At the DFT-LDA level, tetragonal (P42/nmc) ZrO2 with Si on 6.25% of the cation sites (clamped to the polar phase's (111) plane at +3% biaxial strain, in its own lowest orientation, one quasi-random Zr30Si2O64 cell) (remark: not checked against measurements; the tetragonal cell is distorted, and is tetragonal only on average) shows a shortest cell edge in the pseudocubic setting of 5.046 Å, an intermediate pseudocubic lattice constant of 5.128 Å and a long-axis lattice parameter of the pseudocubic cell of 5.175 Å. According to PBE0-D3(BJ)//ωB97X-D3(BJ), the gas-phase ion-pair formation e⁻ + BMe(NEtMe) → B(NEtMe)⁺ + CH3⁻ + e⁻ (remark: not checked against measurements) has a thermodynamic energy threshold E_thr at 0 K of 10.94 eV. According to r²SCAN with spin–orbit coupling, YCu₂Sn₂ in P4/nmm, #129 (r2SCAN structure) has an a-axis ρ₀λ figure of merit in the constant-mean-free-path approximation of 15.1 ×10⁻¹⁶ Ω m², a c-axis ρ₀λ figure of merit in the constant-mean-free-path approximation of 21.3 ×10⁻¹⁶ Ω m² and a ρ×λ figure of merit (constant mean free path, from the isotropic average of the conductivity tensor) of 16.7 ×10⁻¹⁶ Ω m². According to HSE06 hybrid DFT, a vacancy of Y in cubic Y2O3 in Ia-3 (charge -2, spin 1/2, on the Y site with 6 O at a mean 2.28 Å, about C1 symmetry) (remark: this charge is never the stable one) has an integrated spin density summed over all O sites of 1.02 electrons and an integrated spin density summed over all Y sites of -0.02 electrons.